Simulation summary

[r2SCAN meta-GGA] single interstitial Bi atom in a-Ru₇₀Ta₃₀, relaxed from the largest voids, mean over sites (remark: a learned potential made the glass): Bader charge of Bi at its equilibrium site = 0.02 e, Bader volume of Bi at rest = 19.4 Å3, local moment on the Bi atom at its resting site = 0 μB, shortest interatomic distance from Bi after relaxation = 2.64 Å
[r2SCAN meta-GGA] MoP (space group P-6m2), Bi migration by the vacancy mechanism, on Mo's site, paired with a vacancy of Mo (remark: a structure wasn't relaxed in its final electronic state): Bader charge of Bi in the lowest-energy configuration = 0.85 e, local magnetic moment on Bi in the most stable configuration = 0 μB, ΔV_rel (ground state) = 15.0 Å3, d_min(Bi-P) in the lowest-energy configuration = 2.65 Å, d_min(Bi-Mo) in the lowest-energy configuration = 3.21 Å
[r2SCAN meta-GGA] Bi_Ta in a-TaB₂, mean over sites (remark: a learned potential made the glass): Bader charge of Bi = 0.58 e, Bader volume of Bi = 17.8 Å3, magnetic moment per Bi atom = 0 μB, separation of the bismuth atom from its closest neighbor = 2.47 Å
[r2SCAN meta-GGA] single interstitial Bi atom in a-Ta₄₀W₃₅Si₂₅, relaxed from the largest voids, mean over sites (remark: a learned potential made the glass): Bader charge of Bi at the transition state of the easiest hop = -0.36 e, Bader volume of Bi at the transition state of the easiest hop = 22.2 Å3, magnetic moment of Bi at the saddle point of the lowest-barrier hop = 0 μB, nearest-neighbour distance of Bi at the saddle point of the lowest-barrier hop = 2.69 Å
[r2SCAN meta-GGA] HfN (space group Fm-3m), Bi migration by the vacancy mechanism, on N's site, paired with a vacancy of N: Bader charge of Bi in the lowest-energy configuration = -1.32 e, local magnetic moment on Bi in the most stable configuration = 0 μB, ΔV_rel (ground state) = 25.4 Å3, d_min(Bi-Hf) in the lowest-energy configuration = 2.58 Å, d_min(Bi-N) in the lowest-energy configuration = 3.15 Å